{"compound": "Y-Mg-Pd compound YMg2Pd3", "space_group": "#123", "method": "DFT (r2SCAN)", "electronic DOS at the Fermi energy [per eV per atom]": 0.42}
{"compound": "BaNi2AsP", "space_group": "I4mm", "method": "DFT (r2SCAN)", "electronic DOS at the Fermi energy [per eV per atom]": 0.69}
{"compound": "Hf-Cu-Ga compound Hf2Cu2Ga", "space_group": "#127", "method": "DFT (r2SCAN)", "electronic DOS at the Fermi energy [per eV per atom]": 0.49}
{"compound": "Y-Pt-Sn compound YPt5Sn2", "space_group": "#71", "method": "DFT (r2SCAN)", "electronic DOS at the Fermi energy [per eV per atom]": 0.30}
{"compound": "Sc-Mg compound Sc13Mg3", "space_group": "#38", "method": "DFT (r2SCAN)", "electronic DOS at the Fermi energy [per eV per atom]": 1.00}
{"compound": "silver copper sulfide Ag5CuS3", "space_group": "#12", "method": "DFT (r2SCAN)", "electronic DOS at the Fermi energy [per eV per atom]": 0.009}
{"compound": "hafnium zirconium ruthenium boride Hf2ZrRu5B2", "space_group": "#127", "method": "DFT (r2SCAN)", "electronic DOS at the Fermi energy [per eV per atom]": 0.58}
{"compound": "La2PdGe2", "space_group": "C2/m", "method": "DFT (r2SCAN)", "electronic DOS at the Fermi energy [per eV per atom]": 0.39}
{"compound": "La4Ni3Pd", "space_group": "Pmm2", "method": "DFT (r2SCAN)", "electronic DOS at the Fermi energy [per eV per atom]": 0.72}
{"compound": "A15 V3Si", "method": "DFT (r2SCAN)", "electronic DOS at the Fermi energy [per eV per atom]": 1.21}
{"compound": "IrGdBN", "space_group": "#129", "method": "DFT (r2SCAN)", "electronic DOS at the Fermi energy [per eV per atom]": 0.13}
{"compound": "Hf-Pd-Zn compound HfPd2Zn", "space_group": "#123", "method": "DFT (r2SCAN)", "electronic DOS at the Fermi energy [per eV per atom]": 0.55}
{"compound": "Ca-Au-Ga compound Ca2Au3Ga", "space_group": "#25", "method": "DFT (r2SCAN)", "electronic DOS at the Fermi energy [per eV per atom]": 0.52}
{"compound": "Zr-Ag-Zn compound ZrAgZn14", "space_group": "#38", "method": "DFT (r2SCAN)", "electronic DOS at the Fermi energy [per eV per atom]": 0.23}
{"compound": "PdInSn", "space_group": "F-43m", "method": "DFT (r2SCAN)", "electronic DOS at the Fermi energy [per eV per atom]": 0.33}
{"compound": "La-Pt-Ag compound La5PtAg4", "space_group": "#123", "method": "DFT (r2SCAN)", "electronic DOS at the Fermi energy [per eV per atom]": 0.84}